DFT results

[r2SCAN] In5P2As3 (space group I-4m2): hole mass (harmonic mean over directions) = 0.084 m_e
[LDA] Ga₂BN₂P (space group Imm2): hole mass (harmonic mean over directions) = 0.355 m_e
[r2SCAN] SnGeSb₄Te₈ (space group C2/m), freestanding sheet, 2-layer (remark: doubtful): hole mass (harmonic mean over directions) = 0.246 m_e
[LDA] Li₂TeF₆ (space group P312): hole mass (harmonic mean over directions) = 1.836 m_e
[r²SCAN-L] RbBa₂TaO₅ (space group Immm) (remark: doubtful): hole mass (harmonic mean over directions) = 3.409 m_e
[HSE06] BeCdSnSiP4 (space group I-4): hole mass (harmonic mean over directions) = 0.265 m_e, energy of mixing from BeCdSn2P4 and BeCdSi2P4 in the I-4 structure = 31.85 meV/atom
[PBEsol] Pb₂SSe (space group Fmmm) (remark: doubtful: the gap is so narrow that the bands may be inverted): hole mass (harmonic mean over directions) = 0.114 m_e
[LDA] NbSe₂Br₂ (space group C2/m): hole mass (harmonic mean over directions) = 1.644 m_e
[PBEsol] Rb2SrZn2Se3S (space group Cm): hole mass (harmonic mean over directions) = 0.745 m_e, energy of mixing from Rb2SrZn2S4 and Rb2SrZn2Se4 in the C2/m structure = 9.189 meV/atom
[LAK] MgTe (space group Cmc2₁): hole mass (harmonic mean over directions) = 0.519 m_e
[LDA] CsNa2H3 (space group Immm): hole mass (harmonic mean over directions) = 0.269 m_e
[GAM] FrCsAu₆Se₄ (space group C2/m): hole mass (harmonic mean over directions) = 1.061 m_e, energy of mixing from FrAu3Se2 and CsAu3Se2 in the P-3m1 structure = 0.070 meV/atom